First-principles data

DFT-HSE06 gives W8Ta2Hf (C2/m) (ε_[001] = +0.75%, uniaxial) a volume of 16.6 Å³ per atom.
DFT-PBEsol gives YLuTa2N4O2 (Fmm2) (on the lattice of LaLuTa2N4O2) a mean electron mass of 0.45 electron masses.
DFT-r2SCAN gives InZr2N (P63/mmc) (ε_[0001] = -1%, uniaxial) a volume of 17.4 Å³ per atom.
r2SCAN-L gives SnAuSb (P3m1) a density of states within about 0.2 eV of the Fermi level of 0.478 states/eV per atom and a mean Fermi velocity of 10.53 10⁵ m/s.
DFT (LDA) gives ScInAlN3 (P3m1) (+1.2% uniaxial strain along [0001]) a calculated smallest direct gap of 1.072 eV.
DFT-PBEsol predicts that Na3CsS2 (P-4m2) has an energy of formation of -0.95 eV per atom.
WC gives Au5Ti3 (P4/mmm) (remark: doubtful: it includes the strain energy of another functional's geometry) an energy of formation of -0.45 eV per atom.
vdW-DF-cx predicts that Ba2CaTe3 (P-3m1) has an elastic Debye temperature of 194.9 K.
rev-vdW-DF2 gives CaO4 (P2/m) a reflectance at 589 nm of 10.40 %, a refractive index at 589 nm of 0.544, an extinction coefficient at 589 nm of 0.210, a refractive index at 193 nm of 2.078 and an extinction coefficient at 193 nm of 0.577.
CHGNet 0.3.0 (machine-learned potential) gives PtCo2Ti3Si3 (Cm) a volume of 15.0 Å³ per atom.
MACE-MPA-0 (machine-learned potential) predicts that Ni4AuIn (C2/m) has a bulk modulus of 137 GPa.
DFT-HSE06 predicts that Sn2InZn2 (I4/mmm) has an energy of formation of 0.13 eV per atom.
r2SCAN+rVV10 predicts that Ru2YGeP (I4mm) has a density of states within about 0.2 eV of the Fermi level of 0.328 states/eV per atom.
DFT (LDA) gives beta-Li3N (+3% shear, axes [11-20] and [1-100]) a calculated smallest direct gap of 2.110 eV.
DFT-r2SCAN predicts that CrMnCo4Al2 (P4/mmm) has a net moment of 0.88 μB per atom.
DFT-r2SCAN gives Mn3MoS4 (P-43m) (remark: doubtful) a net moment of 1.38 μB per atom.
DFT-PBEsol gives Al2WNb3C2 (P3m1) (remark: without LO-TO splitting) a top optical phonon of 666 cm⁻¹.
DFT-HSE06 gives Ca4SrBaP2Sb2 (I4mm) a calculated smallest direct gap of 2.333 eV.
r2SCAN+D3(BJ) predicts that C10H8ClP3 (P-1) has a volume of 13.0 Å³ per atom.
PET-OMat-S (machine-learned potential) gives IrZrAs (P4/nmm) an energy relative to the F-43m order of 361.1 meV/atom.
HSE06+D3 gives BCl3 (P63/m) (at p = 8 GPa) a bulk modulus of 44 GPa.
SevenNet-0 (machine-learned potential) gives Zn2Hg3Mg2S7 (R3m) an elastic constant C44 of 14.94 GPa, a Poisson's ratio (Hill average) of 0.353, a longitudinal speed of sound in a polycrystal of 3.914 km/s, a transverse speed of sound in a polycrystal of 1.864 km/s and an elastic Debye temperature of 216.7 K.
DFT-PBEsol gives AlGa2As3 (Cmc21) (ordered, space group Cmc21, 33% unlike pairs) a calculated smallest direct gap of 0.870 eV.
rVV10 gives CBr3F3Si (C2/m) (at the lattice parameters of CCl3F3Si) a mean electron mass of 1.25 electron masses.